Simulation summary

According to transition-state theory on optB88-vdW//r2SCAN+rVV10, the reaction C2H5O* → C2H4 + O* + H* at a full inhibitor layer of ethanol (bound by EtOH → C2H5O* + ½ H2; 6.7 per nm²) on pristine TiN(100) (1.78 nm² cell) (remark: r2SCAN+rVV10 missed its lab check on layers' densities and losses; with estimated vibrations) has an Arrhenius activation energy in the forward direction at 250 °C of 2.06 eV, a lg(k_forward/s⁻¹) at 250 °C of -6.9, a log10 of the back-reaction rate constant in s⁻¹ at 250 °C of 8.1, an Arrhenius activation energy of the gaseous product's desorption step, 250 °C of 0.33 eV and a log10 k in s⁻¹ for the product desorption step at 250 °C of 13.0. According to transition-state theory on optB88-vdW//r2SCAN+rVV10, the reaction C6H6N* + H* → aniline at a full inhibitor layer of aniline (bound by aniline + NH2* → C6H6N* + NH3; 3.8 per nm²) on amino-functionalized HfO2(001) (monoclinic phase, μ-NH2 coverage 3.8/nm², μ-OH coverage 3.8/nm²) (1.06 nm² cell) (remark: r2SCAN+rVV10 missed its lab check on layers' densities and losses; the slab has a lower form) has an Arrhenius activation energy in the forward direction at 250 °C of 0.65 eV, a lg(k_forward/s⁻¹) at 250 °C of 7.1, a log10 of the back-reaction rate constant in s⁻¹ at 250 °C of 5.8, an Arrhenius activation energy of the gaseous product's desorption step, 250 °C of 1.65 eV and a log10 k in s⁻¹ for the product desorption step at 250 °C of 2.1.